formula & symmetry & system & theory & result \\
\hline
Ta3N5 & Cmcm, #63 & Pt_i & DD-RSH-CAM & distance from the Pt atom to its nearest neighbour, N (charge +4) 2.06 Å; distance from the Pt atom to its nearest neighbour, N (charge +2) 2.11 Å; distance from the Pt atom to its nearest neighbour, N (charge 0) 2.09 Å \\
InAl7N8 & Cm & Pt on Al's site, an ordered alloy, on the 2a site with 4 N neighbours at a mean 1.91 Å & DD-RSH-CAM & distance from the Pt atom to its nearest neighbour, N (charge 0) 2.11 Å; displacement of the Pt atom from the lattice site (charge 0) 0.04 Å; distance from the Pt atom to its nearest neighbour, N (charge -1) 2.14 Å; displacement of the Pt atom from the lattice site (charge -1) 0.12 Å; distance from the Pt atom to its nearest neighbour, N (charge -2) 2.08 Å; displacement of the Pt atom from the lattice site (charge -2) 0.47 Å \\
GaAl7N8 & Cm & interstitial Pt, an ordered alloy & DD-RSH-CAM & distance from the Pt atom to its nearest neighbour, N (charge +4) 2.07 Å; distance from the Pt atom to its nearest neighbour, N (charge +3) 2.13 Å; distance from the Pt atom to its nearest neighbour, N (charge +1) 1.94 Å; distance from the Pt atom to its nearest neighbour, N (charge 0) 1.97 Å; distance from the Pt atom to its nearest neighbour, N (charge -1) 2.00 Å; distance from the Pt atom to its nearest neighbour, N (charge -2) 2.00 Å \\